Task: estimate the r²SCAN result for the (110) surface of ordered Mg0.75Zn0.25Au (P4/mmm) (9.2 Å film).
Answer: density of states within about 0.2 eV of the Fermi level 0.299 states/eV per atom

Task: estimate the PBEsol result for F substituting for O in PNO (Cc) (1 in 12).
Answer: theoretical widest gap near the Fermi level 2.519 eV and theoretical gap between filled and empty levels 1.127 eV

Task: estimate the PBEsol result for a boron-on-carbon substitution (B(C)) (site 4 of 4) in C8 Ta7 V1 (P-1) (1 in 16).
Answer: density of states within about 0.4 eV of the Fermi level 0.343 states/eV per atom

Task: estimate the HSE06 result for the (101) surface of Ta4FeZn (P4/mcc) (5.8 Å film).
Answer: work function 4.4 eV

Task: estimate the TM result for Ag2 Al1 (C2/c).
Answer: density of states within about 0.2 eV of the Fermi level 0.313 states/eV per atom

Q: What does PBEsol give for an antimony-on-selenium substitution (Sb(Se)) (next to 2 Hf and 1 V) in a sheet of Hf1 S2 Se2 V1 (1 in 12) (remark: doubtful)?
A: The work function is 5.4 eV.

Task: estimate the PBEsol result for the (010) surface of Rb2LiAs (Cmcm) (12.3 Å film) (remark: doubtful).
Answer: work function 2.6 eV

Q: What does HSE06 give for a phosphorus-on-nitrogen substitution (P(N)) (next to 3 Hf and 3 Sc) in Hf3 N8 Sc5 (R-3m) (1 in 16)?
A: The substitution energy is 3.6 eV.